Simulation summary

strontium iron platinum oxide (Sr3Fe2PtO9) (#164)
functional: r²SCAN+U
field gradient Vzz (Fe): -0.16 ×10²¹ V/m²
field gradient's asymmetry (Fe): 0.00

Ca2CuZn7 (P-4m2)
functional: r²SCAN
width of hyperbolic range: 0.00 eV
mean interband ε2 from 800 to 2500 nm: 31

erbium iron silicide (Er2Fe3Si5) (#128)
functional: r²SCAN
nearest neighbours (Fe–Si): 2.30 Å
nearest neighbours (Er–Si): 2.73 Å

Ag2FeGeS4 (#82)
functional: r²SCAN
shear modulus: 18.3 GPa
Young's modulus: 50.1 GPa
Poisson ratio: 0.37
density: 4.58 g/cm³
hydrostatic bulk modulus: 65.1 GPa
universal anisotropy index: 0.78

BaAlIO6 (#149)
functional: r²SCAN
nearest neighbours (I–O): 1.89 Å
nearest neighbours (Al–O): 1.92 Å
nearest neighbours (Ba–O): 2.69 Å

La3CeO4Cl4 (#25)
functional: r²SCAN+U shifted to the HSE06 gap
refractive index at long wavelengths: 1.92
electronic permittivity: 3.68
refractive index at 589 nm: 1.94
birefringence at long wavelengths: 0.029
birefringence at 589 nm: 0.030
Abbe number: 51

strontium palladium aluminum silicide (Sr2Pd6AlSi) (#12)
functional: r²SCAN
volume: 20 Å³ per atom

ScZr5Al6 (Immm)
functional: r²SCAN
remark: metallic, and in good metals electrons carry most of the heat
bulk over shear modulus: 1.76
longitudinal sound speed: 6.19 km/s
transverse sound speed: 3.52 km/s
mean sound speed: 3.91 km/s
Debye temperature: 435 K
minimum lattice thermal conductivity: 1.0 W/(m K)

BaGa2SiO6 (C2/c)
functional: r²SCAN
energy above hull: 75 meV/atom
cohesive energy: 5.55 eV/atom
density: 4.53 g/cm³

intermetallic Y2Pd2In (#71)
functional: r²SCAN
energy of formation: -0.9 eV per atom

yttrium copper palladium oxide (Y2CuPdO6) (#14)
functional: r²SCAN
remark: elastically unstable
elastic constant (C11): 254 GPa
elastic constant (C12): 147 GPa
elastic constant (C13): 121 GPa
elastic constant (C22): 284 GPa
elastic constant (C23): 151 GPa
elastic constant (C33): 320 GPa

intermetallic Nb3Mo2Rh (#65)
functional: r²SCAN
field gradient Vzz (Rh): -2.63 ×10²¹ V/m²
field gradient's asymmetry (Rh): 0.10

TlCaO2Br (#11)
functional: r²SCAN
mean electron mass: 0.57 electron masses

BaSiTeO6 (#149)
functional: r²SCAN
field gradient Vzz (Ba): -18.3 ×10²¹ V/m²
field gradient's asymmetry (Ba): 0.00
quadrupole coupling size (Ba): 104 MHz
highest NQR line (Ba): 52.1 MHz
field gradient Vzz (Si): 0.039 ×10²¹ V/m²
field gradient's asymmetry (Si): 0.00

barium indium molybdenum oxide (Ba3In2MoO9) (#164)
functional: HSE
computed band gap: 3.0 eV

potassium technetium oxide (K3TcO3) (#63)
functional: r²SCAN shifted to the HSE06 gap
refractive index at long wavelengths: 1.83
electronic permittivity: 3.33
refractive index at 589 nm: 1.89
birefringence at long wavelengths: 0.078
birefringence at 589 nm: 0.122
Abbe number: 17